Computed values

We ran rev-vdW-DF2 on MoRh4(110) surface [I4/m] (8.5 Å thick film) (remark: doubtful: it includes the strain energy of another functional's geometry) and found that its surface formation energy is 2.91 J m-2.

When LiO6ScSi2(001) surface [C2/c] (10.1 Å thick film) is calculated with MS-PBEl (remark: doubtful: it includes the strain energy of another functional's geometry), the surface formation energy is 1.19 J m-2.

We ran PBEsol+D3(BJ) on AgCl7Cs2(010) surface [I4/mmm] (15.1 Å thick film) (remark: doubtful: it includes the strain energy of another functional's geometry) and found that its surface formation energy is 0.23 J m-2.

We ran DFT-PBEsol on C2N2Nb3Ti(100) surface [I4/mmm] (10.9 Å thick film) and found that its surface formation energy is 1.57 J m-2.

When Br5ClCs2Ir(100) surface [I4mm] (11.0 Å thick film) is calculated with r2SCAN+D3(BJ)-ATM (remark: doubtful: it includes the strain energy of another functional's geometry), the surface formation energy is 0.18 J m-2.

We ran r2SCAN+rVV10 on the (110) surface of Sr2Mn2SnO8 [C2/m] (5.2 Å film) (remark: doubtful: it includes the strain energy of another functional's geometry) and found that its surface formation energy is 1.05 J m-2.

When Mg4PtSi2(11-20) surface [R-3m] (4.4 Å thick film) is calculated with DFT-HSE06 (remark: doubtful: it includes the strain energy of another functional's geometry), the surface formation energy is 0.86 J m-2.

When NbPt3Rh(001) surface [Cmcm] (3.9 Å thick film) is calculated with DFT-PBEsol, the surface formation energy is 2.57 J m-2.

We ran DFT-PBEsol on CCr2Ga(11-20) surface [R-3m] (4.3 Å thick film) and found that its surface formation energy is 2.66 J m-2.

We ran PET-OMat-S (machine-learned potential) on N3Ta2W(11-20) surface [P-6m2] (8.7 Å thick film) and found that its surface formation energy is 2.20 J m-2.

When the (311) surface of L12 Ni3Ge [Pm-3m] (5.3 Å film) is calculated with PET-OMat-S (machine-learned potential), the surface formation energy is 1.98 J m-2.

When the (11-20) surface of Au2Cu2Sn3Bi [P3m1] (10.7 Å film) is calculated with PET-MAD-S 1.6 (machine-learned potential), the surface formation energy is 0.76 J m-2.

When Heusler AlNi2Ta(110) surface (8.4 Å thick film) is calculated with DFT-r2SCAN, the surface formation energy is 2.21 J m-2.

When MoTa3W2(100) surface [P2/m] (8.4 Å thick film) is calculated with EAM (force field), the surface formation energy is 2.87 J m-2.

We ran DFT-PBEsol on Ge4LaNi2Y(110) surface [Amm2] (4.4 Å thick film) and found that its surface formation energy is 1.39 J m-2.

We ran SevenNet-l3i5 (machine-learned potential) on OSiTi3(110) surface [Cmcm] (6.0 Å thick film) and found that its surface formation energy is 1.68 J m-2.

When Ca2Cu2Ga(010) surface [C2/c] (5.6 Å thick film) is calculated with DFT-PBEsol, the surface formation energy is 0.90 J m-2.

We ran DFT-HSE06 on BiIn2Sb(110) surface [I-42d] (9.4 Å thick film) (remark: doubtful: it includes the strain energy of another functional's geometry) and found that its surface formation energy is 0.34 J m-2.

We ran DFT-HSE06 on the (100) surface of CoPd3 [I4/mmm] (7.6 Å film) (remark: doubtful: it includes the strain energy of another functional's geometry) and found that its surface formation energy is 1.33 J m-2.

When the (10-10) surface of Au7Cu2 [P-62m] (13.3 Å film) is calculated with DFT-HSE06 (remark: doubtful: it includes the strain energy of another functional's geometry), the surface formation energy is 1.05 J m-2.

When AgGaTe3Zn(010) surface [Cm] (6.5 Å thick film) is calculated with DFT-HSE06, the surface formation energy is 0.25 J m-2.

When the (010) surface of CaScCuSe3 [P21/m] (7.7 Å film) is calculated with HISS (remark: doubtful: it includes the strain energy of another functional's geometry), the surface formation energy is 0.71 J m-2.

When the (010) surface of Co3Si [Cmcm] (11.0 Å film) is calculated with DFT-HSE06 (remark: doubtful: it includes the strain energy of another functional's geometry), the surface formation energy is 0.73 J m-2.

We ran PET-MAD-S 1.6 (machine-learned potential) on CsF6LaRb2(010) surface [C2/m] (14.0 Å thick film) and found that its surface formation energy is 0.21 J m-2.

When RuSiY(100) surface [P4/nmm] (10.4 Å thick film) is calculated with DFT-r2SCAN, the surface formation energy is 1.81 J m-2.

When La3P2S(11-20) surface [P-3m1] (6.3 Å thick film) is calculated with DFT-HSE06 (remark: doubtful: it includes the strain energy of another functional's geometry), the surface formation energy is 1.29 J m-2.

We ran HSEsol on AgLaYZn(110) surface [F-43m] (7.7 Å thick film) (remark: doubtful: it includes the strain energy of another functional's geometry) and found that its surface formation energy is 1.03 J m-2.

We ran DFT-HSE06 on Mg3Ru(100) surface [I4/mmm] (6.1 Å thick film) (remark: doubtful: it includes the strain energy of another functional's geometry) and found that its surface formation energy is 1.07 J m-2.

When MgPt2Sc2(100) surface [P4/mbm] (7.5 Å thick film) is calculated with TM, the surface formation energy is 1.78 J m-2.

When the (100) surface of Ba2Au [I4/mcm] (15.7 Å film) is calculated with DFT-r2SCAN, the surface formation energy is 0.30 J m-2.

We ran SCAN+rVV10 on AgBr3(11-20) surface [R-3m] (4.2 Å thick film) (remark: doubtful: it includes the strain energy of another functional's geometry) and found that its surface formation energy is 0.14 J m-2.

When HgSTe3Zn3(010) surface [Amm2] (17.0 Å thick film) is calculated with DFT-PBEsol, the surface formation energy is 0.35 J m-2.